When MgZnHg2STe3 (Amm2) is calculated with PBEsol+D3, the energy of mixing from MgZn3STe3 and MgHg3STe3 in the Amm2 structure is 13.04 meV/atom.